First-principles data

GGA-PBEsol gives cubic LiF (Fm-3m) (in shear on (001) along [110], other stresses relaxed) a Cauchy shear stress at 1.4% shear strain of 0.87 GPa, a Cauchy shear stress at 3.5% shear strain of 2.15 GPa, a Cauchy shear stress at 7% shear strain of 4.20 GPa, a Cauchy shear stress at 10.5% shear strain of 6.06 GPa, a Cauchy shear stress at 14% shear strain of 7.62 GPa and a Cauchy shear stress at 17.5% shear strain of 8.77 GPa.

RPBE predicts that cubic Ru (Fm-3m) (in shear on (111) along [1-10], other stresses relaxed) has a Cauchy shear stress at 1.4% shear strain of 1.94 GPa, a Cauchy shear stress at 3.5% shear strain of 4.82 GPa and a Cauchy shear stress at 7% shear strain of 9.86 GPa.

GGA-PBEsol gives hexagonal NbSi2 (P6_222) (C40 structure, in shear on (11-20) along [0001], other stresses relaxed) a Cauchy shear stress at 19.9% shear strain of 22.2 GPa.

RPBE gives Mo5Si3 (I4/mcm) (W5Si3-type structure, in shear on (110) along [001], other stresses relaxed) a Cauchy shear stress at 21% shear strain of 15.2 GPa, a Cauchy shear stress at 24.5% shear strain of 15.4 GPa, a Cauchy shear stress at 26.2% shear strain of 15.6 GPa, a Cauchy shear stress at 28% shear strain of 15.4 GPa and a Cauchy shear stress at 28.9% shear strain of 15.2 GPa.